Calculated properties

According to HSE06 hybrid DFT, the (010) facet of AgPtO2 in C2/m (7.7 Å film) (remark: doubtful: it includes the strain energy of another functional's geometry) has a surface energy of 2.06 J/m².

According to HSE06 hybrid DFT, tellurium incorporated on the boron sublattice (Te(B)) in YB6 in Pm-3m (1 in 24) has a density of states within about 0.4 eV of the Fermi level of 0.118 states/eV per atom.